## zirconia with a largely disordered LaNb metal gate, with 7 interfacial O atoms per nm²
DFT-r2SCAN results
remark: a learned potential made the glass
workfunction of the detached gate metal: 2.850 eV

## hafnium oxide with a CaSn metal gate
DFT-r2SCAN results
remark: a learned potential made the glass
workfunction of the detached gate metal: 2.759 eV
W_sep (unrelaxed): 2.067 J/m²

## alumina with a crystalline HfZrN2 metal gate, with 7 interfacial O atoms per nm²
DFT-r2SCAN results
remark: a learned potential made the glass
workfunction of the detached gate metal: 4.595 eV

## W3Nb on amorphous ZrO2
DFT-r2SCAN results
remark: a learned potential made the glass
workfunction of the detached gate metal: 4.107 eV
W_sep (unrelaxed): 3.411 J/m²

## hafnium oxide with a crystalline Hf3WC4 metal gate, with 2 interfacial O atoms per nm²
DFT-r2SCAN results
remark: a learned potential made the glass
workfunction of the detached gate metal: 5.304 eV
W_sep (unrelaxed): 3.780 J/m²

## alumina with a largely disordered Au3Lu metal gate, with 4.5 interfacial O atoms per nm²
DFT-r2SCAN results
remark: a learned potential made the glass
workfunction of the detached gate metal: 4.474 eV

## zirconia with a crystalline W3Al metal gate, with 4.5 interfacial O atoms per nm²
DFT-r2SCAN results
remark: a learned potential made the glass
workfunction of the detached gate metal: 5.004 eV
W_sep (unrelaxed): 2.319 J/m²

## hafnium oxide with a crystalline Hf3Ti metal gate, with 4.5 interfacial O atoms per nm²
DFT-r2SCAN results
remark: a learned potential made the glass
workfunction of the detached gate metal: 3.944 eV
W_sep (unrelaxed): 3.718 J/m²

## zirconia with a largely disordered Zr3Ca metal gate
DFT-r2SCAN results
remark: a learned potential made the glass
workfunction of the detached gate metal: 3.234 eV
W_sep (unrelaxed): 4.410 J/m²

## alumina with a largely disordered CaPt metal gate, with 2 interfacial O atoms per nm²
DFT-r2SCAN results
remark: a learned potential made the glass
workfunction of the detached gate metal: 3.042 eV
W_sep (unrelaxed): 3.205 J/m²

## hafnium oxide with a Mo3V metal gate
DFT-r2SCAN results
remark: a learned potential made the glass
workfunction of the detached gate metal: 3.965 eV
W_sep (unrelaxed): 2.740 J/m²

## hafnium silicate with a Mn3Ti metal gate
DFT-r2SCAN results
remark: a learned potential made the glass
workfunction of the detached gate metal: 3.573 eV
W_sep (unrelaxed): 1.927 J/m²

## zirconia with a Mo3Y metal gate
DFT-r2SCAN results
remark: a learned potential made the glass
workfunction of the detached gate metal: 3.193 eV
W_sep (unrelaxed): 3.643 J/m²

## zirconia with a crystalline Zr3TaC4 metal gate, with 7 interfacial O atoms per nm²
DFT-r2SCAN results
remark: a learned potential made the glass
workfunction of the detached gate metal: 4.951 eV

## alumina with a Re3Ta metal gate
DFT-r2SCAN results
remark: a learned potential made the glass
workfunction of the detached gate metal: 4.120 eV
W_sep (unrelaxed): 2.766 J/m²

## alumina with a largely disordered RuSr metal gate, with 7 interfacial O atoms per nm²
DFT-r2SCAN results
remark: a learned potential made the glass
workfunction of the detached gate metal: 2.728 eV

## hafnium silicate with a largely disordered Tl3Ta metal gate
DFT-r2SCAN results
remark: a learned potential made the glass
workfunction of the detached gate metal: 3.634 eV
W_sep (unrelaxed): 0.626 J/m²

## alumina with a RuSr metal gate
DFT-r2SCAN results
remark: a learned potential made the glass
workfunction of the detached gate metal: 2.557 eV
W_sep (unrelaxed): 1.955 J/m²

## zirconia with a Sb3Cd metal gate
DFT-r2SCAN results
remark: a learned potential made the glass
workfunction of the detached gate metal: 4.255 eV
W_sep (unrelaxed): 0.467 J/m²

## hafnium oxide with a crystalline magnesium metal gate
DFT-r2SCAN results
remark: a learned potential made the glass
workfunction of the detached gate metal: 3.687 eV
W_sep (unrelaxed): 1.635 J/m²

## alumina with a Ru3Tl metal gate
DFT-r2SCAN results
remark: a learned potential made the glass
workfunction of the detached gate metal: 4.126 eV
W_sep (unrelaxed): 0.524 J/m²

## alumina with an AlMo metal gate
DFT-r2SCAN results
remark: a learned potential made the glass
workfunction of the detached gate metal: 4.197 eV
W_sep (unrelaxed): 1.600 J/m²

## BeSb on amorphous HfSiO4
DFT-r2SCAN results
remark: a learned potential made the glass
workfunction of the detached gate metal: 4.188 eV
W_sep (unrelaxed): 0.908 J/m²

## hafnium silicate with a crystalline CdPt metal gate, with 2 interfacial O atoms per nm²
DFT-r2SCAN results
remark: a learned potential made the glass
workfunction of the detached gate metal: 4.697 eV
W_sep (unrelaxed): 1.401 J/m²